Calculated properties

Calculations on the reaction Ta(NMe2)5 → Ta(NMe2)4* + NMe2* (Ta(NMe2)5 = pentakis(dimethylamido)tantalum) on clean (110) surface of tungsten (1.13 nm² cell) with r2SCAN+rVV10 yield a Ta-N distance at the transition state (a bond that the reaction breaks) of 2.60 Å, a lower bound on the transition state's imaginary frequency of 49 cm-1 and a zero-point correction to the transition-state energy (relative to the separated reactants) of -0.01 eV.